DFT results

According to r2SCAN meta-GGA, Sn2CoFeLa6 [No. 107] has a theoretical density of 6.76 g/cm^3.
At the r2SCAN meta-GGA level, NiV5 [No. 65] shows a theoretical density of 6.79 g/cm^3.
At the r2SCAN meta-GGA level, Mg2Y6C [No. 12] shows a theoretical density of 3.95 g/cm^3.
According to r2SCAN meta-GGA, RuZnSr2O6 [No. 87] has a theoretical density of 5.95 g/cm^3.